LuFeSi (Pnma) was studied in mBEEF, where its mean atomic volume equals 15.6 A^3/atom. MnCN$_2$ (manganese carbodiimide) (#166) was studied in r2SCAN, where its mean atomic volume equals 11.4 A^3/atom.